DFT results

r²SCAN ΔSCF predicts that an In atom (with a share of the trapped electrons; neighbours O at 2.10, 2.12, 2.15 and 2.16 Å; nearest metal In at 2.80 Å; 2.28 Å from the defect) at an O vacancy (charge 0; the missing O was bonded to 3 In; nearest metals In at 1.7 Å, In at 2.3 Å, In at 2.5 Å, In at 3.0 Å and In at 3.2 Å) in non-crystalline In-Zn oxide of metal composition In:Zn = 2:1 (remark: not checked against measurements; a learned potential made the glass; the structure isn't a minimum in HSE06) has a core-level In 3d binding-energy shift (relative to its element's mean in the defect-free film) of -0.11 eV.